First-principles data

According to rev-vdW-DF2, Ti(CH3)Cl3 adsorbed on the CH3-precovered, Si-terminated C54-TiSi2(111) surface (8.8 CH3/nm²) (1.36 nm² cell) (remark: the surface itself rearranges; an adsorbed state may be short-lived; it may split as it lands; may include a further rebuilding of the surface) has a d(Ti–C) in the adsorbate of 2.05 Å, a d(C–H) in the adsorbate of 1.10 Å and a longest titanium-chlorine bond length in the adsorbate of 2.22 Å.